First-principles data

crystal, space group, case, method, remark, B_0 [GPa]
MnZn, "Pm-3m, No. 221", -, PBEsol, doubtful, 135
SnZrO3, "Pm-3m, No. 221", on the lattice of PbZrO3, SCAN, -, 169